Computed values

- hexagonal Sc3SiN2 [P63/mmc]: Meep, on r²SCAN wire-grid extinction ratio at 365 nm 17.9 dB, wire-grid transmittance at 365 nm 64 %
- TiAl5 [P6322], (11-22) surface: r²SCAN work function 4.1 eV
- Si2O3(CN2) [R32]: HSE calculated band gap 6.2 eV
- tetragonal Cs5Co9ZnAs10 [I-4]: r²SCAN energy of formation -0.4 eV/atom
- rhombohedral FeAl2(PO4)3 [R3c]: r²SCAN+U calculated band gap 3.2 eV
- B2 PdZn: r²SCAN energy of formation -0.6 eV/atom
- monoclinic Hg2As3P [P21]: r²SCAN's bands fitted to HSE06's (with spin-orbit coupling) band gap of the bands used, in HSE06 with spin-orbit coupling 1.10 eV
- tetragonal Mg4AuV3O12 [I-42d]: HSE calculated least direct gap 3.09 eV, density 4.60 g/cm³, energy above competing phases 88 meV/atom
- tetragonal Mg2Ti9Co2I5 [P-4m2]: r²SCAN volume 26 Å³/atom
- Sc2NS [P63/mmc]: G₀W₀@r²SCAN lifetime of electrons at 2 eV by G0W0 3.9 fs, inelastic mean free path of electrons at 2 eV by G0W0 1.4 nm, inelastic mean free path of electrons at 5 eV by G0W0 0.3 nm
- monoclinic Rb5ErBr8 [C2/m]: HSE (remark: 4f levels left out) calculated least direct gap 5.15 eV
- cubic HfAl2 [Fd-3m]: r²SCAN shear modulus 107 GPa, Young's modulus 250 GPa
- TeSe5 [P1]: r²SCAN+rVV10 volume 28 Å³/atom
- sulvanite Cu3NbTe4 [P-43m], temperature: 600, bands: hse06, carriers: electrons, doping: 19: strained cells' stresses (r²SCAN) longitudinal modulus, as AMSET was given it 65 GPa
- Si3As4O12 [I-43d]: r²SCAN+rVV10 energy of formation -2.1 eV/atom
- monoclinic BaLaScZrO6 [C2/m]: LDA, of the electrons alone, at long wavelengths refractive index 2.250, birefringence 0.062
- trigonal OsGaAl [P3112]: HSEsol energy of formation -0.5 eV/atom
- hexagonal HgGa2S2 [P-6m2]: r²SCAN calculated band gap 1.5 eV
- trigonal Ca4Ta2O9 [P-3c1]: r²SCAN density 5.49 g/cm³, energy above competing phases 16 meV/atom, cohesive energy 6.63 eV/atom
- cubic La3Ga5O12 [Ia-3d]: r²SCAN, quasi-harmonic to first order mean linear thermal expansion at 300 K by r2SCAN 7.2 10⁻⁶/K, mean linear thermal expansion from 300 to 1000 K by r2SCAN 8.4 10⁻⁶/K, mean Grüneisen parameter at 300 K by r2SCAN 1.32, thermal pressure coefficient at 300 K by r2SCAN 3.37 MPa/K
- monoclinic LiMg2InSb4 [Pc]: r²SCAN volume 29 Å³/atom
- cubic TlTe [Fm-3m], (1 0 0) surface: r²SCAN+rVV10 work function 5.0 eV
- rhombohedral TlBa2NbO6 [R-3], (11-20) surface: r²SCAN surface energy 1.0 J/m2
- YCuS2 [P3m1]: r²SCAN bulk modulus 80 GPa
- C [Fd-3m], no spin: r²SCAN energy of formation 0.1 eV/atom; vs lab value: C (diamond, Fd-3m): formation enthalpy 1.9 kJ/mol (from graphite)
- tetragonal Rb2Li2Mg3H4F6 [I4/mmm]: HSE calculated least direct gap 6.18 eV, calculated band gap with spin-orbit coupling 6.14 eV
- rhombohedral Ti6Ge2N9 [R-3m]: r²SCAN energy above competing phases 37 meV/atom, states at Fermi level 0.27 per eV per atom
- orthorhombic MgAl2GeAs4 [Pmn21]: r²SCAN volume 24 Å³/atom
- cubic ZrPtCd2 [Fm-3m]: HSE calculated band gap 0.0 eV
- 3R-CaSi2 [R-3m], spin-orbit: if heavy: r²SCAN resistivity at 300 K of a square wire 8 nm wide in r2SCAN, with any correction for spin-orbit coupling 61.1 μΩ cm
- triclinic Cs3Ge [P1], wavelength: 555, thickness: 200: r²SCAN, for the best-conducting or the mean polarisation energy of the lowest plasmon for the best-conducting or the mean polarisation 1.47 eV
- rhombohedral BaCdSnP2 [R-3m], temperature: 600, bands: hse06, carriers: holes, doping: 19: r²SCAN's bands fitted to HSE06's (with spin-orbit coupling) band gap of the bands used, in HSE06 with spin-orbit coupling 0.46 eV